Calculated properties

crystal  space group  case  method  mean outward shift of the defect site's first shell of neighbours [Å]  largest shift of a host atom [Å]
Li2CdZnP2  R3m  neutral P vacancy (next to 3 Cd, 4 Li and 1 Zn), 24-atom cell  DFT-PBE  -0.040  0.240